First-principles data

At the r2SCAN+rVV10 + harmonic transition-state theory on rescaled rev-vdW-DF2 geometries and vibrations level, outward diffusion of H at the Ir(111) surface (1.7 H atoms/nm², from its most stable site up to 2.15 Å deep to that on the surface, no tunneling) shows a lg(k/s⁻¹) at 200 °C of 12.7, a lg(k/s⁻¹) at 300 °C of 12.8 and a lg(k/s⁻¹) at 400 °C of 12.8.